β-PbO (Pbcm), -0.5% biaxial strain in the (100) plane / r2SCAN+rVV10 / E_strained − E_unstrained: 0.329 meV atom⁻¹ / mean in-plane stress σ∥ (positive = tensile): -0.548 GPa
calcium indium lead chloride CaIn2PbCl6 (R3) / PBEsol / softest optical mode frequency at q = 0 (negative if unstable): 43.70 cm^-1 / average ε∞: 3.891 / n_avg (long-wavelength limit, mean over directions): 1.973
potassium lithium cadmium telluride KLiCdTe2 (P3m1) / HSE06 / theoretical band gap: 1.75 eV
vacancy-ordered double perovskite Cs2TeI6 / PBEsol / ΔEf: -1.04 eV per atom
kesterite Ag2ZnGeS4 / TM (remark: doubtful: it includes the strain energy of another functional's geometry) / ΔEf: -0.35 eV per atom [observed: Ag2ZnGeS4 (phase not stated): formation enthalpy -449.2 kJ/mol, or -0.582 eV/atom (298.15 K, from equilibrium with GeS, GeS2 and ZnS, extrapolated from about 500 K, EMF of galvanic cells)]
Sc2ZnHfO6 (R3) / PBEsol / static εr: 20.5
vanadium cobalt silicide VCoSi (F-43m), +2.4% biaxial strain in the (001) plane / r2SCAN / ρ: 5.706 g/cc / average distance from each atom to its closest neighbor: 2.355 angstrom / minimum first-shell coordination distance d_min of Co: 2.355 angstrom / maximum distance from Co to its first-shell neighbors: 2.355 angstrom / strain component in the direction normal to (001): -1.718 %
intermetallic HfPtCu2 (P4/mmm) / BLYP (remark: doubtful) / mean Fermi speed: 2.880 10⁵ m/s
intermetallic NiGaSn (F-43m) / PET-OMAD-S (machine-learned potential) / Voigt–Reuss–Hill shear modulus: 41.80 GPa / E_Hill: 110.3 GPa / C11: 158.8 GPa / C12: 72.83 GPa / C44: 41.03 GPa / Poisson's ratio (Voigt–Reuss–Hill average): 0.319
macedonite (PbTiO3), -2% uniaxial strain along [100] / mBEEF / E_strained − E_unstrained: 2.534 meV atom⁻¹ / uniaxial stress (tension positive): -2.719 GPa
Sc2SnTe (R3m) / HSE06 / theoretical band gap: 0.00 eV
cadmium zinc sulfide CdZn2S3 (I-4m2) / SCAN / theoretical lowest direct bandgap: 2.067 eV
intermetallic Nb3VRu2 (Pm) / r2SCAN / theoretical band gap: 0.00 eV
HfZn (Pm-3m) / PBEsol / cell volume per atom: 17.3 Å3/atom
CaIn2PbI6 (R3) / r2SCAN / ρ: 4.553 g/cc / average distance from each atom to its closest neighbor: 3.215 angstrom / a-axis length: 8.503 angstrom / cell parameter along the c axis: 21.64 angstrom / mean I–neighbor distance (4 nearest neighbors): 3.350 angstrom
intermetallic SrZn (R-3m) / HSE06 / theoretical band gap: 0.00 eV
sodium palladium oxide Na2Pd3O4 (Immm), +2% uniaxial strain along [001], other dimensions held / optB88-vdW / theoretical band gap: 0.29 eV
lanthanum calcium silicide LaCaSi4 (P-3m1), on the lattice of SrCaSi4 / HSE06 / theoretical band gap: 0.00 eV
silver lead cadmium chloride Ag2PbCdCl6 (R3) / DD-RSH-CAM+SOC / theoretical band gap: 5.04 eV
Fr2Se2S (Cmc21) / PBEsol / compression modulus: 11 GPa
ordered Cd0.5Hg0.25Zn0.25Te (Cm) / Stillinger-Weber (force field) / cell volume per atom: 32.4 Å3/atom
Ba2GdTaO6 (Fm-3m) / r2SCAN / magnetization M: 0.70 Bohr magnetons per atom
lead tin zinc sulfide PbSn2ZnS4 (Cm), -1.5% biaxial strain in the (100) plane / PBEsol (remark: doubtful) / average ε∞: 13.02 / n_avg (long-wavelength limit, mean over directions): 3.609
scandium indium yttrium nitride Sc2In2YN5 (R3m) / HSE06 / cell volume per atom: 12.4 Å3/atom